Calculated properties

Pb₃Ge₅ [Pmm2]; r²SCAN; lattice parameter a 4.233 Å; unit-cell parameter b 8.770 Å; cell length c 6.334 Å; D_calc 6.954 g/cm^3; mean NN distance 2.591 Å; average distance between Ge and its 4 nearest neighbours 2.604 Å
SrRuGe3 [I4mm]; PBEsol; mean atomic volume 19.8 Å³/atom
K2CaCdBiSb [I212121]; mTASK (remark: doubtful); hole conductivity effective mass (directional harmonic mean) 0.549 m0
VMo₂CrO₆ [R3], pressurized to 8 GPa; r²SCAN; lowest zone-center optical phonon frequency (negative if imaginary) 180.8 cm^-1